Computed values

Compound, Symmetry, Case, Theory, D(E) averaged from about 0.2 eV below to about 0.2 eV above EF [states/eV per atom]
Au2Ag, Pnma, "(100) facet, film thickness 5.8 Å", DFT-HSE06, 0.248
CoCu3Sn6, P21/c, "(001) facet, film thickness 13.7 Å", r2SCAN+rVV10, 0.427
CaPdGa2Ge, I4mm, "(100) facet, film thickness 8.2 Å", r2SCAN+SOC, 0.296
Pd5Sn, C2/m, "(110) facet, film thickness 10.8 Å", DFT-r2SCAN, 0.652